Crystal & Space group & Theory & Energy of mixing from Ge3N4 and Hf3N4 in the Fd-3m structure [meV/atom] \\
\hline
HfGe$_5$N$_8$ & F-43m & mBEEF & 88.71 \\